DFT results

Calculations on Mg substituting for Ga near the interface of Al₂O₃ on GaN(0001) (interface 1 (Al₂O₃ on Ga-polar GaN(0001)), 6.2 Å into the GaN) with r2SCAN meta-GGA (remark: one site in one model; shallow levels aren't counted) yield a stable charge across the gap of GaN of -1 e.
With HSE06 hybrid DFT, we obtain for a near-interface Ga dangling bond (three N neighbours) with an extra F, HfO₂ on GaN(0001) (interface 1 (HfO₂ on Ga-polar GaN(0001)), 0.7 Å into the GaN) (remark: one site in one model; shallow levels aren't counted; a lower structure may be missing; the passivant also bonds to other atoms) a stable charge across the gap of GaN of 0.00 e.
With HSE06 hybrid DFT, we obtain for a substitutional O on the site of a threefold N with two Si and one Ga neighbours, near the Si₃N₄/polar GaN interface (interface 1, GaN (0001) (Ga face)/amorphous Si₃N₄, d = 1.1 Å into the Si₃N₄) (remark: one site in one model; shallow levels aren't counted) a stable charge across the gap of GaN of 0.00 e.